Formula & System & Theory & Remark & ν_O-H (harmonic) [1/cm] & O–H bond length [Å] & Bader charge on H [e] \\
\hline
interstitial H in a-InGaZnO$_{4}$ cooled at a rate of 270 K ps⁻¹ & charge -1, as a hydroxyl whose O is bonded to In at 2.18 Å, In at 2.23 Å, with the next O 1.73 Å from H & DFT (r2SCAN) & a learned potential made the glass; this method's wavenumbers just missed their lab check & 3173 & 0.992 & 0.61 \\
hydrogen interstitial defect in amorphous In-Ga-Zn oxide of metal composition In:Ga:Zn = 3:1:1 & charge -1, as a hydroxyl whose O is bonded to Zn at 2.05 Å, In at 2.21 Å, In at 2.50 Å, with the next O 1.76 Å from H & DFT (r2SCAN) & a learned potential made the glass; this method's wavenumbers just missed their lab check & 3421 & 0.979 & 0.62 \\
hydrogen interstitial defect in a-In-Ga-O, In/Ga = 1/5 & charge +1, as a hydroxyl whose O is bonded to Ga at 1.86 Å, In at 2.26 Å, with the next O 1.76 Å from H & DFT (r2SCAN) & a learned potential made the glass; this method's wavenumbers just missed their lab check & 3372 & 0.982 & 0.62 \\
hydrogen interstitial defect in amorphous In-Ga-Zn oxide of metal composition In:Ga:Zn = 2:3:1 & charge -1, as a hydroxyl whose O is bonded to In at 2.21 Å, In at 2.30 Å, with the next O 2.7 Å from H & DFT (r2SCAN) & a learned potential made the glass; this method's wavenumbers just missed their lab check & 3689 & 0.970 & 0.56 \\